1. La3CuO6 (space group P2/m, #10): r2SCAN main component V_zz of the EFG tensor at Cu -11.2 ×10²¹ V/m², quadrupole asymmetry parameter for copper 0.08, size of the Cu NMR quadrupolar coupling C_Q 59.8 MHz, maximum copper nuclear quadrupole resonance (NQR) frequency 29.9 MHz